First-principles data

Q: What does r2SCAN give for orthorhombic BaMgF4 (Cmc2_1) (300 K)?
A: The lattice thermal conductivity (a) is 1.9 W/(m K), the lattice thermal conductivity (b) is 1.2 W/(m K) and the lattice thermal conductivity (c) is 1.8 W/(m K).

Task: estimate the r2SCAN+rVV10 result for CsNaTe (P4/nmm).
Answer: formation energy -1.2 eV/atom

Q: What does r2SCAN give for Nb5Ge3B (P63/mcm)?
A: The mean phonon frequency (Nb) is 188 cm-1, the mean phonon frequency (Ge) is 197 cm-1 and the mean phonon frequency (B) is 526 cm-1.

Q: What does r2SCAN+rVV10 give for Rb2PtSe2 (Immm) (at 600 K)?
A: The median speed (heat carriers along the worst direction) is 1.1 km/s and the median lifetime (heat carriers along the worst direction) is 6.2 ps.

Q: What does r2SCAN+rVV10 give for olivine-type Mn2SnSe4 (300 K)?
A: The lattice thermal conductivity is 1.2 W/(m K), the isotopically pure lattice thermal conductivity is 1.3 W/(m K), the lattice thermal conductivity in 100 nm grains is 0.97 W/(m K), the lattice thermal diffusivity is 0.76 mm²/s, the isochoric heat capacity is 1.63 MJ/(m³ K) and the heat capacity weighted anharmonic linewidth percent of frequency is 3.7.

Q: What does r2SCAN+U give for hexagonal Ba2FeNbO6 (P6_3/mmc) (600 K)?
A: The lattice thermal conductivity (a) is 1.9 W/(m K), the lattice thermal conductivity (b) is 1.9 W/(m K) and the lattice thermal conductivity (c) is 1.9 W/(m K).

Q: What does r2SCAN+rVV10 and r2SCAN give for cubic PbSe2 (Pa-3)?
A: The strongest infrared line is 91 cm-1, the strongest infrared line's intensity is 452 km/mol, the total infrared intensity is 533 km/mol and the highest polar longitudinal frequency is 129 cm-1.

Task: estimate the HSE06 + spin-orbit coupling result for electrons in K2Cu2ThS4 (C2/m).
Answer: highest power factor over relaxation time (300 K) 8.0 ×10¹⁰ W/(m K² s), highest power factor over relaxation time (600 K) 15 ×10¹⁰ W/(m K² s) and highest power factor over relaxation time (900 K) 22 ×10¹⁰ W/(m K² s)

Q: What does r2SCAN + spin-orbit coupling give for conduction-band electrons in orthorhombic BaVO3Cl (Pnma)?
A: The Seebeck coefficient at 300 K (doping 1e+18 per cm³) is -650 μV/K, the Seebeck coefficient at 300 K (doping 1e+19 per cm³) is -452 μV/K, the Seebeck coefficient at 300 K (doping 1e+20 per cm³) is -259 μV/K and the Seebeck coefficient at 300 K (doping 1e+21 per cm³) is -91 μV/K.

Q: What does r2SCAN and HSE06 give for orthorhombic Cs2Co3S4 (Ibam)?
A: The electronic permittivity is 4.85, the ionic permittivity is 3.48, the refractive index is 2.20, the birefringence is 0.283, the reflectance below the gap is 0.141 and the electronic polarisability is 29.7 Å³ per formula unit.

Task: estimate the r2SCAN result for Sc2P3N7 (P-421m).
Answer: volume 10 Å³/atom

Task: estimate the r2SCAN result for rhombohedral ordered Zr0.5Ti0.5N (R-3m).
Answer: plasma energy (a) 7.4 eV and plasma energy (c) 7.6 eV